Calculated properties

According to DFT-PBEsol, the solute Co on the (111) surface of Cu [Fm-3m] (unreconstructed, with the A step (close-packed, with a square microfacet), on the vicinal (557) surface with terraces 12.4 Å wide, one Co per 7.6 Å of step, with Co in place of a step-edge Cu atom) has a vertical position with respect to the bulk-terminated step edge (positive upward) of -0.18 Å, a Δx from the unrelaxed step edge (+x towards the lower terrace) of -0.14 Å and a nearest Co–Cu separation of 2.39 Å.